First-principles data

At the PBEsol level, Al2Ni (Fm-3m) shows an electronic density of states near the Fermi level (within about 0.2 eV) of 0.429 states/eV per atom, a mean magnitude of the group velocity on the Fermi surface of 8.992 10⁵ m/s, a Hill-averaged shear modulus GH of 55.33 GPa, an E_Hill of 143.9 GPa, an elastic stiffness constant C11 of 197.9 GPa and an elastic stiffness constant C12 of 81.37 GPa.
At the PBEsol level, NbNiSi2 (Pmmm) shows an electronic density of states near the Fermi level (within about 0.2 eV) of 0.502 states/eV per atom and a mean magnitude of the group velocity on the Fermi surface of 4.221 10⁵ m/s.
According to PBE, Zr5TaC4 (P3m1) (at 4.5 GPa) has an electronic density of states near the Fermi level (within about 0.2 eV) of 0.518 states/eV per atom.
At the PBEsol level, Ta3Ge4Si2 (C2) (sheared by +2.25% between the [010] and [001] axes) shows an electronic density of states near the Fermi level (within about 0.2 eV) of 0.393 states/eV per atom, an elastic strain energy of 2.952 meV/atom and a σ_shear of 2.717 GPa.
At the PBEsol level, CaGe (Cmcm) (on the lattice of CaSi) shows an electronic density of states near the Fermi level (within about 0.2 eV) of 0.440 states/eV per atom and a mean magnitude of the group velocity on the Fermi surface of 4.146 10⁵ m/s.
According to LAK, RuNiGe2 (Pmc21) (-1.2% biaxial strain in the (001) plane) has an electronic density of states near the Fermi level (within about 0.2 eV) of 0.239 states/eV per atom.
According to LDA, TiNbPb2O6 (P4/mmm) (ε_biax = +3.6% in the (110) plane) (remark: doubtful: the k-mesh, or the interpolation on it, may be too coarse) has an electronic density of states near the Fermi level (within about 0.2 eV) of 0.243 states/eV per atom.
At the r2SCAN+rVV10 level, SnPdCuAg (F-43m) shows an electronic density of states near the Fermi level (within about 0.2 eV) of 0.300 states/eV per atom, a mean magnitude of the group velocity on the Fermi surface of 11.19 10⁵ m/s, an elastic stiffness constant C11 of 133.8 GPa, an elastic stiffness constant C12 of 136.4 GPa and an elastic stiffness constant C44 of 62.00 GPa.
At the PBE level, NiCoSi (P3m1) shows an electronic density of states near the Fermi level (within about 0.2 eV) of 0.746 states/eV per atom, a spin polarization near EF of -10.01 %, a largest local magnetic moment (spin contribution) of 0.127 Bohr magnetons, a Drude plasma energy ħω_p averaged over directions of 3.689 eV, a Drude ħω_p (ab-plane component) of 4.130 eV and a Drude ħω_p (c-axis component) of 2.589 eV.
At the PBEsol level, Sr2MnCoO6 (P4/mmm) shows an electronic density of states near the Fermi level (within about 0.2 eV) of 0.599 states/eV per atom, a spin polarization near EF of 3.17 % and a largest local magnetic moment (spin contribution) of 2.182 Bohr magnetons.
According to LDA, β-tin-type InSb (ε_biax = -1% in the (001) plane) has an electronic density of states near the Fermi level (within about 0.2 eV) of 0.412 states/eV per atom and a mean magnitude of the group velocity on the Fermi surface of 11.67 10⁵ m/s.
At the PBEsol level, L12 NiAu3 (Pm-3m) (at 8 gigapascals) (remark: doubtful) shows an electronic density of states near the Fermi level (within about 0.2 eV) of 0.562 states/eV per atom.
According to PBEsol, CoPtPdAg (Pmmm) has an electronic density of states near the Fermi level (within about 0.2 eV) of 1.403 states/eV per atom, a mean magnitude of the group velocity on the Fermi surface of 2.506 10⁵ m/s, a spin polarization near EF of -73.04 % and a largest local magnetic moment (spin contribution) of 2.062 Bohr magnetons.
At the rSCAN level, RuTaN2 (P3m1) (at 10 gigapascals) shows an electronic density of states near the Fermi level (within about 0.2 eV) of 0.679 states/eV per atom.
At the RPBE level, HfRh3 (Pm-3m) (at 12 GPa) shows an electronic density of states near the Fermi level (within about 0.2 eV) of 0.872 states/eV per atom and a mean magnitude of the group velocity on the Fermi surface of 4.340 10⁵ m/s.
At the PBEsol level, AgRu (Cmmm) shows an electronic density of states near the Fermi level (within about 0.2 eV) of 1.331 states/eV per atom, a mean magnitude of the group velocity on the Fermi surface of 3.593 10⁵ m/s and a largest local magnetic moment (spin contribution) of 0.425 Bohr magnetons.